DFT results

Crystal; Case; Method; Remark; Result
otherwise H-covered InN(0001); reaction NH2* + H* → NH3(g) (recombinative desorption) at two neighbouring top atoms (In-NH2 and In-H), H on three top atoms in four, 1.30 nm² cell; r2SCAN+rVV10; the surface rearranged as it relaxed; "transition-state interatomic distance of the N–H bond made in the reaction 1.69 angstrom; TS bond length of the In–H bond that is cleaved 1.86 angstrom; TS bond length of the In–N bond that is cleaved 3.91 angstrom; minimum possible magnitude of the imaginary frequency at the saddle point 944 cm^-1"
hydrogen-terminated germanium (111) with one Ge-H bond per top-layer atom; etch step (*Ge)3GeH + NF2(g) → (*Ge)3Ge• + NHF2(g) (NF2• taking H), computational cell spanning 1.25 nm² in the surface plane; r2SCAN+rVV10; -; "N-H distance at the transition state (a bond that the reaction forms) 1.48 Å; scissile Ge–H bond length in the transition structure 1.67 angstrom; lower limit on the imaginary-mode frequency ν_i at the saddle point 935 cm^-1"